Formula, Space group, Case, Functional, Result
TcCl3, C2/m, "sheet, 2 layers", rVV10, cleaving energy 0.33 J/m^2
Ca2C3, Pnnm, -, Hartree-Fock, ΘD (elastic) 403.9 K
ReNb3Se8, -, two-dimensional structure, HSE06, "near-Fermi-level density of states (DOS, window half-width ≈ 0.4 eV) 0.116 states/eV per atom; maximum site-projected spin moment 0.443 μ_B"
TaIr, P4/mmm, "neutral Ta vacancy, 32-atom cell, Ta-rich", r2SCAN, E_f 2.46 eV
ordered In0.375Al0.625P0.75Sb0.25, Cm, "neutral P-site vacancy (site 1 of 6), 48-atom supercell", WC, "near-Fermi-level density of states (DOS, window half-width ≈ 0.4 eV) 0.108 states/eV per atom"
Pd6AgAlGa, Fmm2, -, PBEsol, mean atomic volume 14.6 Å³ per atom
Co2PdNi6, C2/m, "(001) surface, 21.3 Å film", HSE06, "near-Fermi-level density of states (DOS, window half-width ≈ 0.2 eV) 0.241 states/eV per atom; spin polarization P close to the Fermi level -13.24 %; maximum site-projected spin moment 2.211 μ_B"
PtAu, Cmmm, "(100) surface, 8.3 Å film", r2SCAN, work function φ 5.02 eV
CuRhYLa, F-43m, "(110) surface plane, 7.4 Å thick film", HSE06, work function φ 3.01 eV
ordered Cd0.8Zn0.2Se0.2Te0.8, R3m, -, r2SCAN, formation energy from the elements -0.58 eV/atom
V2WNb3C6, Pm, -, r2SCAN+D3(BJ)+SOC, "near-Fermi-level density of states (DOS, window half-width ≈ 0.4 eV) 0.426 states/eV per atom"
Al4Cu2Co, Cm, "(010) surface plane, 6.9 Å thick film", LDA, "near-Fermi-level density of states (DOS, window half-width ≈ 0.2 eV) 0.574 states/eV per atom"